Simulation summary

Within PBEsol+DMFT, VCd3Ga3 [R-3m, No. 166] is found to have a calculated band gap E_g of 0.00 eV.
Within DFT-PBEsol, S_Mn^{0} in BaLaMn2S5 [P4/mmm, No. 123] (relative to the pure elements, supercell of 36 atoms) (remark: not the ground state; doubtful) is found to have a ΔE_f of 0.47 eV.
Within mTASK, Cu_Ag^{0} in CaAgCu4 [F-43m, No. 216] (simulation box of 24 atoms) is found to have a mean density of states in a window of roughly ±0.4 eV centred on E_F of 0.356 states/eV per atom.
Within r2SCAN+rVV10, Ru substituting for Fe in Fe3Al2Ge [P63/mmc] (1 in 18) (remark: doubtful: it includes the strain energy of another functional's geometry) is found to have a substitution energy of -0.27 eV.
Within DFT-HSE06, a (11-20) film of SrAl2H2 (around 14 angstroms thick, outermost hydrogen swapped out for chlorine) is found to have a work function φ of 4.35 eV.
Within DFT-HSE06, the (100) facet of LaCoGeN [P4/nmm, No. 129] (slab thickness = 5.7 Å) is found to have a calculated band gap E_g of 0.00 eV.
Te_Zn^{0} (next to 2 S, 1 Se and 1 Te) in Zn5SSe3Te [P1, No. 1] (simulation box of 30 atoms) was studied in DFT-r2SCAN, where its average nearest-neighbor outward relaxation at the defect site equals 0.269 Å and its largest displacement of a host atom equals 0.442 Å.
Within DFT-HSE06, a neutral Fe-on-Cr antisite in Ta2CrFe3 [R-3m] (24-atom cell) is found to have a mean density of states in a window of roughly ±0.4 eV centred on E_F of 0.439 states/eV per atom, a near-E_F spin polarization of 43.02 %, a net spin magnetisation per cell of 34.1 μB and a maximum site-projected spin moment of 2.923 μB.